* As3 Se4 Si3 W2 (space group P-6): MPB, on r²SCAN+rVV10 with the gap of HSE06 minimum center-to-center spacing of two waveguides at a wavelength of 1550 nm 1012 nm